Calculated properties

HSE06 predicts that vanadium substituting for boron in c-BN (charge +1, spin 1/2, about D2d symmetry, nucleus: B with 4 N at 1.55 to 1.56 Å, 5.13 Å from the atom with the most spin, mean of 8 alike) has a quadrupole coupling eQVzz/h of ¹¹B of -0.08 MHz and a net spin on the atom (in its Voronoi cell) of 0.000 electrons.